First-principles data

DD-PBE0 predicts that a single N-for-O substitution in a low-density model of amorphous InGaZnO₄ at 4.75 g/cm³ (O site originally coordinated by Ga (1.82 Å) and two In (2.07 and 2.17 Å)) (remark: a learned potential made the glass; not checked against measurements, and a related check on crystals missed; a single hole may be bound too weakly; one site in one model) has an effective U of the defect of 1.54 eV.